Q: What does rev-vdW-DF2 give for the Rh(CH2CHCH2)3 + O → Rh(CH2CHCH2)2(CH2CHCH) + OH reaction with all species adsorbed on Rh(111) (remark: this method missed its lab check; a lower path, on which other bonds change too, may exist)?
A: The activation barrier from the separately adsorbed reactants is 0.78 eV.

Task: estimate the PBEsol result for a single Ni adatom on monolayer WSe2 (remark: the same calculation in r2SCAN+rVV10 missed its lab check on barriers).
Answer: hopping diffusion barrier in the easiest direction 1.040 eV

Task: estimate the r2SCAN+rVV10 result for wurtzite AlN with La on 8.33% of the cation sites (stress-free, one quasi-random Al44La4N48 cell).
Answer: static permittivity perpendicular to c (at fixed strain) 9.44 and static permittivity along c (at fixed strain) 11.33

Task: estimate the transition-state theory on ωB97M-V//r2SCAN+rVV10 result for the reaction PhCOOH → C7H5O2* + H* (by O-H scission, opening one of the surface's Si-O bonds; PhCOOH = benzoic acid) on a-SiO2 (4.1 OH/nm²) (10 Pa gas pressure, 1.45 nm² cell) (remark: r2SCAN+rVV10 missed its lab check on sticking probabilities; one patch of a glass that a learned potential made; the slab has a lower form; with estimated vibrations).
Answer: log10 of the rate constant of the reaction from the adsorbed state in s⁻¹ (250 °C) 1.6

Task: estimate the ωB97M-V//PBE0-D3(BJ) result for the gas-phase reaction Ti(OMe)3(OiPr) → Ti(OMe)3 + OiPr (remark: not checked against measurements; unsure, as CCSD(T) disagrees).
Answer: bond dissociation enthalpy at 298 K 382.2 kJ/mol, Gibbs energy of reaction at 298 K and 1 bar 320 kJ/mol, Gibbs energy of reaction at 500 K and 1 bar 275 kJ/mol and Gibbs energy of reaction at 700 K and 1 bar 229 kJ/mol

Q: What does HSE06 give for an O vacancy with 2 N in place of 2 O beside it near the interface of amorphous Al2O3 on amorphous InGaZnO4 (0.4 Å into the amorphous Al2O3 from interface 2) (remark: one site in one model; the defect moves or rebonds away from this site)?
A: The net spin moment (charge state +1) is 1 μB and the largest Hirshfeld spin of one atom, on N (charge state +1) is 0.76 μB.

Q: What does r2SCAN+rVV10//rev-vdW-DF2 give for Al(CH3)3 adsorbed on Al/Ni-terminated NiAl(110) precovered with 4.3 CO per nm² (0.94 nm² cell) (remark: the same calculation in rev-vdW-DF2 missed its lab check on clean surfaces)?
A: The adsorption energy (negative if bound) is -1.12 eV and the change in adsorption energy from the clean surface (positive if weaker) is -0.03 eV.

Q: What does PBE0-D3(BJ)//ωB97X-D3(BJ) give for gaseous CuCp(N2) (name: (cyclopentadienyl)(dinitrogen)copper) (remark: not checked against measurements)?
A: The vertical ionization energy is 7.73 eV.

Task: estimate the PBEsol result for Ca-doped polar orthorhombic ZrO2 (Pca2₁) with Ca on 3.12% of cation sites and charge-compensating vacancies on 1.56% of O sites (0 GPa, one Zr31CaO63 quasirandom supercell, spatially uniform +P to −P switching, tetragonal pathway) (remark: the same calculation in r2SCAN+rVV10 missed its lab check; real films switch at far lower fields).
Answer: intrinsic coercive field from the path's steepest slope (forward) 7.8 MV/cm and intrinsic coercive field from the path's steepest slope (backward) 6.0 MV/cm

Q: What does B3LYP-D4/C-PCM give for the intermediate in the aqueous oxidation of the Si-Sn bond of SiH3-SnH3 (a cluster model of SiGeSn) by HO2⁻ (3 further explicit waters, etchant at 1 mol/L, multistep oxidation; at this point: adduct)?
A: The Si-Sn distance (bond to the leaving group) is 2.618 Å, the Si-O distance (new bond) is 1.934 Å and the angle between the new bond and the bond to the leaving group is 82 degrees.

Task: estimate the transition-state theory on ωB97M-V//r2SCAN+rVV10 result for the reaction O-H* + HfCl4 → O-HfCl3* + HCl at a full inhibitor layer of butanethiol (bound by BuSH + OH* → C4H9S* + H2O; 3.3 per nm²), less one molecule per cell, on amorphous HfO2 with 6.7 OH per nm² (1.19 nm² cell, gas at 10 Pa) (remark: not checked against measurements; one patch of a glass that a learned potential made; the separated products may be too high; with estimated vibrations).
Answer: Arrhenius activation energy of desorption of the gaseous product (250 °C) 0.51 eV and log10 of the rate constant of desorption of the gaseous product in s⁻¹ (250 °C) 9.4

Q: What does RPBE//rev-vdW-DF2 give for the CCCH(O)O* fragmentation step giving HCOO* + C2* on an Mo(321) slab (remark: not checked against measurements)?
A: The reaction energy (each species adsorbed separately) is -0.97 eV.

Task: estimate the PBEsol (partly with r2SCAN force constants) + T-matrix and Boltzmann transport result for a B interstitial in rock-salt MgO (defects of charge +3, ignoring scattering from mobile carriers) (remark: the same calculation in r2SCAN missed its lab check on dopants that give free carriers; the defect's scattering is probably a little low).
Answer: threshold defect concentration (lowering the lattice thermal conductivity at 300 K by 10%) 1.6e+19 cm⁻³ and threshold defect concentration (lowering the lattice thermal conductivity at 300 K by 50%) 2.3e+20 cm⁻³

Q: What does PBEsol on r2SCAN+rVV10 geometries give for a vacuum-separated Hf0.5Zr0.5O2 (112) slab containing 8 cation planes and constructed from the tetragonal structure (space group P42/nmc) (3.6 × 3.6 × 5.2 Å cell setting, Hf/Zr ordered in alternate layers, substitutional NH on 1 O site(s) per 37 Å² of each surface) (remark: not checked against measurements)?
A: The energy of the crystal that it was cut from relative to the bulk monoclinic (P21/c) phase is 106.6 meV per cation.

Task: estimate the RPBE result for an ordered alloy with Sb on 1 of 4 As sites in GaAs (F-43m) (neutral Ga4As3Sb supercell, space group P-43m, (111)[11-2] shear, all other stress components relaxed).
Answer: true shear stress (at 1.4% shear strain) 0.40 GPa, true shear stress (at 3.5% shear strain) 0.99 GPa, true shear stress (at 7% shear strain) 1.86 GPa, true shear stress (at 10.5% shear strain) 2.62 GPa, true shear stress (at 14% shear strain) 3.24 GPa and true shear stress (at 17.5% shear strain) 3.74 GPa

Task: estimate the PBEsol result for polar orthorhombic (Pca21) Hf0.5Zr0.5O2 with Sc on 12.5% of the cation sites and compensating vacancies on 3.12% of the O sites ((111) film at 0% biaxial strain, one quasi-random Hf14Zr14Sc4O62 cell, single domain, axis 1 the long one and 3 along the polarization as counted from fluorite) (remark: not checked against measurements; functionals disagree widely).
Answer: piezoelectric constant e33 -0.31 C/m²

Task: estimate the HSE06 result for an O vacancy near the interface of amorphous Al2O3 on amorphous InGaZn4O7 (4.1 Å into the amorphous Al2O3 from interface 1, at a site bonded to 3 Al, Fermi level at the VBM of amorphous InGaZn4O7, against O2 molecules) (remark: one site in one model; not converged with the cell's size; not checked against measurements).
Answer: formation energy (charge 0) 5.73 eV

Q: What does r2SCAN give for an O atom (bonded to 2 Ga and 1 Zn at 1.83 to 1.87 Å) in amorphous In-Ga-Zn-O (In:Ga:Zn = 1:1:2) (defect-free, melt-quenched sample 2) (remark: such values missed their lab check; a learned potential made the glass)?
A: The quadrupole coupling C_Q of ¹⁷O is 5.39 MHz and the field-gradient asymmetry η is 0.27.

Q: What does PBEsol give for BaPtSn3 (I4mm) (r2SCAN lattice parameters and atomic positions)?
A: The mean Fermi velocity is 7.54 ×10⁵ m/s.

Q: What does r2SCAN on HSE06 geometries give for N on O's site in alpha-Al2O3 (R-3c) (charge 0, spin 1/2, about C2 symmetry, nucleus: Al with 5 O at 1.84 to 2.02 Å and 1 N at 2.02 Å, 2.02 Å from the atom with the most spin, mean of 2 alike) (remark: the isotropic part lacks core polarization)?
A: The isotropic ²⁷Al hyperfine coupling a is 4.09 MHz and the axial ²⁷Al hyperfine coupling b (A∥ = a + 2b) is 3.49 MHz.

Q: What does r2SCAN give for an O atom (neighbours Ga at 1.83 Å (which has 3 O), Zn at 1.92 Å (4 O), Zn at 1.97 Å (4 O); 3.63 Å from the defect) at an O vacancy holding one H (charge 0; as H on metal; the missing O was bonded to 1 Ga and 3 Zn; nearest metals Ga at 2.0 Å, Zn at 2.0 Å, Zn at 2.3 Å, Zn at 2.6 Å and Ga at 3.5 Å) in amorphous Ga-Zn oxide (Ga:Zn = 1:2) (remark: not checked against measurements; a learned potential made the glass; this form is never the stable one in HSE06)?
A: The isotropic ¹⁷O hyperfine coupling is -75.0 MHz, the principal ¹⁷O hyperfine value (smallest in size) is -61.0 MHz, the principal ¹⁷O hyperfine value (middle in size) is -62.0 MHz and the principal ¹⁷O hyperfine value (largest in size) is -101 MHz.

Task: estimate the CCSD(T)//ωB97X-D3(BJ) result for the gas-phase dissociative ionization e⁻ + Se(vinyl)Cl → SeCl⁺ + C2H3 + 2 e⁻ (remark: not checked against measurements).
Answer: thermochemical threshold energy at 0 K 12.36 eV

Task: estimate the RPBE result for a defect pair of a H interstitial and a H interstitial in 2H-MoS2 (P6_3/mmc) (2H polytype, at the measured lattice, charge 0, Ci symmetry, local vibrational mode: the 2nd highest of 4, mainly a rattling of the whole H2 molecule).
Answer: harmonic wavenumber 687 cm-1

Q: What does rev-vdW-DF2//r2SCAN+rVV10 give for the reaction [C4H7O]* + Mo(CO)6 → [C4H7O]Mo(CO)5* + CO at a full inhibitor layer of butanal (bound by butanal → C4H7O* + ½ H2; 4.0 per nm²) on bare tungsten(110) (A = 1.48 nm² per cell) (remark: not checked against measurements; the separated products may be too high)?
A: The reaction energy (from the separated reactants to the separated products) is 1.59 eV.

Q: What does r2SCAN+rVV10 in VASP give for a single Ir adatom on clean Ge(100)-p(2×2) with buckled dimers (remark: this method missed its lab check on barriers; a lower site may have been missed; the adatom is metastable, as it's lower once it enters or rearranges the surface; it may sink or react before it hops)?
A: The hopping diffusion barrier in the easiest direction is 0.969 eV.

Task: estimate the r2SCAN + T-matrix and Boltzmann transport result for Pt at the Sn position in tetragonal rutile SnO2 (defect conc. 1E20/cm³, charge 0) (remark: this method missed its lab check).
Answer: mean phonon-defect scattering rate (1.5 THz) 0.53 ns⁻¹, mean phonon-defect scattering rate (2 THz) 1.6 ns⁻¹, mean phonon-defect scattering rate (3 THz) 9.0 ns⁻¹, mean phonon-defect scattering rate (4 THz) 30 ns⁻¹, mean phonon-defect scattering rate (6 THz) 28 ns⁻¹ and mean phonon-defect scattering rate (8 THz) 54 ns⁻¹

Task: estimate the r2SCAN-D4//ωB97X-D3(BJ) result for the gas-phase dissociative electron attachment e⁻ + HfH2Cl2 → HfH2Cl⁻ + Cl (remark: not checked against measurements).
Answer: thermochemical threshold energy at 0 K 4.75 eV

Q: What does rev-vdW-DF2 give for the band of the rock of PH2 bonded to Si (one mode per cell) at the reacting site after the step PH3(g) → PH2* + H* (at the two atoms of one dimer (bare Si and bare Ge)) on clean Si(001)-(2×1) surface (in-plane cell area of 2.4 nm²) (remark: the product may have lower forms)?
A: The harmonic wavenumber is 671 cm-1.

Task: estimate the r2SCAN result for an O atom (bonded to 1 In, 1 Ga and 1 Zn; 2.93 Å from the defect) at an O vacancy (charge 0; the missing O was bonded to 1 In, 2 Ga and 1 Zn; nearest metals In at 1.6 Å, Zn at 2.0 Å, Ga at 2.3 Å, Ga at 2.5 Å and Ga at 2.8 Å) in amorphous InGaZnO4 (remark: such values missed their lab check; a learned potential made the glass).
Answer: quadrupole coupling C_Q of ¹⁷O 4.69 MHz and field-gradient asymmetry η 0.17

Task: estimate the RPBE on r2SCAN+rVV10 geometries result for single Cu atom on suspended graphene with a hexavacancy (one C6 ring missing) whose 6 rim atoms are each saturated with one H (remark: not checked against measurements; the top is a crossing of two electronic states).
Answer: barrier to pass through the sheet from where it lands 1.11 eV

Task: estimate the LAK on r2SCAN geometries result for an O atom (bonded to 4 In at 2.14 to 2.20 Å) in amorphous In-Ga-Zn oxide (In:Ga:Zn = 3:1:1) (defect-free, quenched sample 1) (remark: such values missed their lab check; a learned potential made the glass).
Answer: quadrupole coupling C_Q of ¹⁷O -2.38 MHz

Task: estimate the r2SCAN result for Mn at the coincidence interface of Cu(111) with N-terminated wurtzite AlN(000-1) (one solute atom per 0.72 nm², matched at 13:9 surface cells, rotated by 13.9°, AlN strained by -2.2% and -2.2%) (remark: not checked against measurements; an idealized interface, with no sites tried inside the AlN; the fracture surfaces are metastable; the conductor would break within itself first; includes a transfer of charge that parted faces wouldn't have).
Answer: free-surface segregation energy from a substitutional site in bulk Cu (negative if bound) (solute on the AlN fracture surface) -2.90 eV